At the AMSET (on r2SCAN's bands) level, tetragonal BaSe₃ in P-42₁m shows a mobility of electrons in the photodiode of 20.8 cm²/(V s) and a mobility of holes in the photodiode of 3.6 cm²/(V s).
According to r²SCAN, half-Heusler ScPtBi has a free path beyond which half of the heat is carried at 300 K by the Boltzmann equation in r2SCAN of 87.2 nm, a share of the heat-carrying phonons' scattering that is by four-phonon collisions at 300 K by the Boltzmann equation in r2SCAN of 8.5 % and a rise in the lattice thermal conductivity in r2SCAN at 300 K with one isotope of each element of 0.31 %.
According to r²SCAN, Zr6PdBi2 in P-62m has a formation energy of -0.47 eV per atom.
According to r²SCAN, the tetragonal CaGa₂GeN₄(102) surface in I-42m has an ionization energy of 4.62 eV.
According to strained cells' stresses (r2SCAN+rVV10), orthorhombic CdInSbTe in Pca2₁ (temperature: 600, bands: hse06, carriers: holes, doping: 19) has a longitudinal modulus, as AMSET was given it of 66 GPa.
At the PBEsol, from the optical spectrum level, tetragonal ordered PdIn₀.₅Al₀.₅ in P4/mmm (wavelength: 555, thickness: 200) shows a plasma energy of the free electrons of 7.32 eV.
According to r2SCAN+rVV10, the rhombohedral Ta₂Be₃Zn(02-21) surface in R-3m has a surface energy of 2.88 J/m².
At the r²SCAN level, orthorhombic Ti₃Zn₂Ga in Cmmm shows a bulk modulus of 118 GPa.